DFT results

When alpha-copper(II) iodate is calculated with r²SCAN+rVV10, the enthalpy of formation is -0.5 eV/atom. In experiments on Cu(IO3)2 (phase not stated), the formation enthalpy is -389.5 kJ/mol (298 K). We ran r²SCAN on C3 Ta1 U2 in P63/mmc, #194 and found that its enthalpy of formation is -0.5 eV/atom.